Calculated properties

formula & case & theory & remark & result \\
\hline
β-Si$_{3}$N$_{4}$(0001) substrate with reactive-site densities of 6.0 NH$_{2}$/nm² and 6.0 NH/nm² & reaction N-H* + SiHCl3 → N-SiHCl2* + HCl (first ligand exchange), 1.50 nm² surface cell & ωB97M-V//r2SCAN+rVV10 with a CCSD(T) cluster correction & not checked against measurements & adsorption energy prior to reaction, negative for binding -0.69 eV; ΔE$_{rxn}$ from the separated reactants to the separated products -0.27 eV; energy of reaction from isolated reactants to adsorbed products, before any product desorbs -0.76 eV; desorption energy of the gaseous product 0.49 eV \\
mono-Br-terminated Ge(100)-(2×1) (one Br bonded to each dimer atom) & etch step (*Ge)2(*GeBr)GeBr + Cl(g) → (*Ge)2GeBrCl + *GeBr• (Cl• breaking the Ge-Ge dimer bond), 1.28 nm² surface cell & HSE06-D3(BJ)//r2SCAN+rVV10 with a ωB97M-V cluster correction & not checked against measurements; without the halogen atom's spin-orbit coupling & pre-reaction adsorption energy, negative for a bound state -0.25 eV; reaction energy referenced to the separated reactants -1.34 eV \\
2×1-reconstructed Si$_{0.5}$Ge$_{0.5}$(100) surface, one H per dimer atom & etch step H2O2(g) → H2O (near the surface, with no covalent bond to it) + O (on its neighbour Si and a further Si), with the surface's Si-Si parted (the first reaction of H2O2 near the Ge-Si back bond of (*Si)2(*SiH)GeH), near the site: one Si atom starts bonded to Si at 2.35, Ge at 2.38, Ge at 2.40, Ge at 2.41 Å, 1.22 nm² cell & HSE06-D3(BJ)//r2SCAN+rVV10 & not checked against measurements; one random arrangement of the alloy & pre-reaction adsorption energy, negative for a bound state -0.27 eV; reaction energy referenced to the separated reactants -4.91 eV \\
SiO$_{2}$(101) (α-cristobalite) with 4.9 F nm⁻² & etch step (*O)SiF3 + F(g) → *O• + SiF4(g) (F• breaking the last Si-O back bond, from the Si side; once the site has reacted with 2 HF), 1.63 nm² surface cell & HSE06-D3(BJ)//r2SCAN+rVV10 with a CCSD(T) cluster correction & not checked against measurements & pre-reaction adsorption energy, negative for a bound state -0.01 eV; ΔE$_{rxn}$ (separated reactants → separated products) -0.48 eV; energy of reaction from the isolated reactants to the adsorbed products, without desorption -0.82 eV; product desorption energy 0.34 eV \\
(111) face of silicon with all top-layer atoms singly terminated by OH & etch step (*Si)3Si(OH) + HCl(g) → (*Si)3SiCl + H2O(g) (HCl replacing OH), 1.15 nm² surface cell & HSE06-D3(BJ)//r2SCAN+rVV10 & not checked against measurements; a proton is already shared or passed in the adsorbed state & pre-reaction adsorption energy (negative = favorable) -0.54 eV \\
4H-SiC(11$\bar{2}$0) surface covered with H atoms & reaction AlCH3(g) + H* → AlH(CH3)* (insertion in a surface bond) at a surface Si atom, 1.07 nm² supercell & rev-vdW-DF2//r2SCAN+rVV10 & not checked against measurements & adsorption energy prior to reaction (negative values indicate binding) -0.43 eV; reaction energy ΔE$_{r}$ with respect to the isolated reactants -1.11 eV \\
otherwise clean AlN(10-10) & reaction H2O(g) + Cl* → OH* + HCl(g) (exchange with a surface group; the molecule's H atom bonds to the surface group's Cl atom, and the rest of the molecule stays on the surface) at a surface Al atom, a neighbouring N bears H, 1.23 nm² cell & rev-vdW-DF2//r2SCAN+rVV10 & not checked against measurements & adsorption energy prior to reaction, negative for binding 0.00 eV; ΔE$_{rxn}$ from the separated reactants to the separated products 0.59 eV; energy of reaction from isolated reactants to adsorbed products, before any product desorbs -0.13 eV; desorption energy of the gaseous product 0.72 eV \\
hydroxylated monoclinic HfO$_{2}$($\bar{1}$11) surface with terminal and bridging OH densities of 2.3 and 2.3 nm⁻², respectively & reaction O-H* + V(NMe2)4 → O-V(NMe2)3* + HNMe2 (first ligand exchange), 1.31 nm² surface cell & HSE06-D3(BJ)//r2SCAN+rVV10 & not checked against measurements & adsorption energy prior to reaction, negative for binding -1.55 eV; ΔE$_{rxn}$ from the separated reactants to the separated products -1.71 eV; reaction energy from separated reactants to separated products, best site found -2.80 eV; energy of reaction from isolated reactants to adsorbed products, before any product desorbs -2.23 eV; desorption energy of the gaseous product 0.53 eV \\
hydroxylated α-Al$_{2}$O$_{3}$ (0001) with a bridging OH density of 15.3 nm⁻² & reaction O-H* + SiF4 → O-SiF3* + HF (first ligand exchange), 1.37 nm² supercell & HSE06-D3(BJ)//r2SCAN+rVV10 & not checked against measurements; includes a rearrangement of the surface & adsorption energy prior to reaction (negative values indicate binding) -0.84 eV \\